A surface Ni atom (bonded to 6 Al and 4 Ni, and to Hf of the adsorbate; 0.2 Å below the adsorbate-free surface's top heavy atom) beside intact adsorbed HfCl4 on bare, unpassivated (110) NiAl (coverage 1.08 per nm²) was studied in r²SCAN+rVV10, where its minimum bond distance r_min(Ni–Al) equals 2.41 angstrom, its longest Ni–Al bond equals 2.52 angstrom, its d_min(Ni–Ni) equals 2.76 angstrom, its longest Ni–Ni bond length equals 2.88 angstrom and its nickel–hafnium bond distance to the adsorbate equals 2.39 angstrom.